| compound | symmetry | method | V/N [Å3/atom] |
|---|---|---|---|
| Zn2PI | P3m1 | PBE+D3(BJ) | 25.2 |